[B3LYP-D4/C-PCM] transition state 3 of HF2⁻/NH4⁺ attack on the Si-Ge bond of the SiGe model cluster SiH2(OH)-GeH3 in water, 3 further explicit waters, etchant at 1 mol/L, its parts already together, associative path; at this point: 3 H transfers: Si–Ge_LG distance (LG: leaving group) = 4.184 Å, magnitude of the imaginary wavenumber = 1266 cm^-1